{"compound": "4H-carborundum", "system": "C_{i}-Al_{Si}, 4H, q = +3, Cs symmetry", "method": "DFT (r2SCAN)", "remark": "further local modes may be missing", "mean C–C distance (defect C to 2 neighbours) [Å]": 1.333, "⟨d(Al–C)⟩ over 2 C neighbors of the defect Al [Å]": 1.870, "net spin magnetic moment [μ_B]": 0}